{"formula": "CsCl-type SnSb", "sg": "Pm-3m", "xc": "GGA-PBE", "heat of formation [eV per atom]": 0.13}
{"formula": "VSnS3Se", "sg": "P3m1", "xc": "GGA-PBE", "net magnetization [μB per atom]": 0.17}
{"formula": "Ga2AlSb3", "sg": "P3m1", "xc": "GGA-PBE", "ρ_calc [g/cc]": 4.886, "mean nearest-neighbour distance [Å]": 2.692, "unit-cell parameter a [Å]": 4.402, "unit-cell parameter c [Å]": 10.77, "Sb-site bond length averaged over the 4 nearest neighbours [Å]": 2.694}
{"formula": "HfSiC2", "sg": "R3m", "xc": "SCAN", "calculated direct band gap [eV]": 1.582}